Q: What does HSE06@PBE give for ordered Mg0.4Cd0.4Hg0.2Te0.2Se0.8 (C2)?
A: The calculated direct band gap is 1.724 eV.

Task: estimate the MACE-MPA-0 (machine-learned potential) result for ordered Ba0.5Sr0.5Al0.5Ga3.5 (Cm).
Answer: incompressibility 45 GPa

Task: estimate the GGA-PBE result for the (110) face of cobalt (Fm-3m) (4.9 Å film).
Answer: DOS near E_F (about ±0.2 eV) 1.195 states/eV per atom, degree of spin polarisation around E_F -72.56 % and largest local spin magnetic moment μ_spin 1.832 μ_B

Task: estimate the PBE+D3(BJ) result for Fe substituting for Mo (site 3 of 4) in Mo4S5Se3 (P3m1) (1 in 12).
Answer: unit-cell edge length a 3.195 angstrom, c-axis length 24.48 angstrom, average distance from the dopant site to its 6 nearest neighbors 2.307 angstrom and atomic volume change ΔΩ/Ω_0 -0.593 %

Q: What does PBEsol+D3(BJ) give for the (110) surface of chalcopyrite CdSnAs2 (I-42d) (8.6 Å film) (remark: doubtful: it includes the strain energy of another functional's geometry)?
A: The specific surface energy is 0.77 J m⁻².

Q: What does PET-MAD-S 1.6 (machine-learned potential) give for AlGaP2 (P-4m2)?
A: The incompressibility is 79 GPa.

Task: estimate the GGA-PBE result for the (010) face of auric oxide (Fdd2) (13.0 Å film).
Answer: E_vac − E_CBM 6.32 eV

Task: estimate the GGA-PBE result for the Cd_S× defect (site 4 of 4) in CdZn5S4Se2 (P3m1) (36-atom cell, from the pure elements).
Answer: formation enthalpy 4.42 eV

Q: What does GGA-PBE give for Au substituting for Ag in AlAgCu2 (P2/m) (12.5% Au)?
A: The DOS near E_F (about ±0.4 eV) is 0.291 states/eV per atom.

Q: What does LDA give for the (11-20) face of CdHgAsI (R3m) (8.9 Å film)?
A: The specific surface energy is 0.22 J m⁻².

Q: What does SCAN give for In2TaVO8 (Amm2) (remark: doubtful: it includes the strain energy of another functional's geometry)?
A: The E_mix (ref. InVO4 and InTaO4, both Cmcm) is 7.897 meV/atom.

Task: estimate the LDA result for the (110) face of pyrite-type zinc diselenide (4.5 Å film) (remark: doubtful: it includes the strain energy of another functional's geometry).
Answer: specific surface energy 0.47 J m⁻²

Task: estimate the TASK result for ordered Mg0.5Zn0.5S0.75Se0.25 (Pmm2).
Answer: reciprocal of the direction-averaged inverse hole effective mass 0.832 m₀

Task: estimate the GGA-PBE result for a nanosheet of tin monoxide.
Answer: ionisation energy 5.35 eV

Task: estimate the r²SCAN result for the (0001) face of Cu3Sn (P6_3/mmc) (8.5 Å film).
Answer: mean nearest-neighbour (NN) spacing 2.605 angstrom, distance between the top and bottom atomic planes of the slab 6.763 angstrom and separation of the closest pair of atoms 2.551 angstrom

Q: What does GGA-PBE give for ordered NaAl0.5In0.5Si2O6 (C2)?
A: The CBM effective mass is 0.44 m₀.

Task: estimate the GGA-PBEsol result for the (100) surface of CoAuPb4 (I422) (13.8 Å film).
Answer: DOS near E_F (about ±0.2 eV) 0.667 states/eV per atom

Q: What does PBE+D3(BJ) give for Sn3S2Se4 (P3m1)?
A: The unit-cell edge length a is 3.779 angstrom and the c-axis length is 18.02 angstrom.

Q: What does rev-vdW-DF2 give for SnZnTeSe (R3m)?
A: The volume per atom is 28.3 Å^3/atom.

Task: estimate the GGA-PBEsol result for TaW2Ge2Si4 (Cm).
Answer: unit-cell edge length a 12.24 angstrom, b-axis length 4.605 angstrom, c-axis length 4.636 angstrom, volumetric mass density 10.45 g cm⁻³, mean nearest-neighbour (NN) spacing 2.642 angstrom and ∠(a, c) of the conventional cell 101.3 degrees

Q: What does r²SCAN+D3(BJ)-ATM give for the Au_Mg defect (site 3 of 5) in Mg5ZnO6 (Amm2) (1 in 20)?
A: The M_tot per cell is 1 μ_B and the largest local spin magnetic moment μ_spin is 0.420 μ_B.

Q: What does optB88-vdW give for the Vac_In× defect in indium phosphide (I-4m2) (under +2% of biaxial strain in the (001) plane, 32-atom cell)?
A: The calculated max. energy gap near E_F is 0.386 eV and the calculated occupied-unoccupied gap is 0.000 eV.
Experimentally, undoped InP (zincblende, F-43m) has a band gap of 1.41 eV (0 K).

Q: What does GGA-PBE give for FeSeS (Pmn2_1) (remark: doubtful: it includes the strain energy of another functional's geometry)?
A: The E_form is -0.41 eV atom⁻¹.

Task: estimate the MS2 result for AgAuPb8 (C222) (remark: doubtful: it includes the strain energy of another functional's geometry).
Answer: E_mix (ref. AuPb4 and AgPb4, both Ccce) 0.131 meV/atom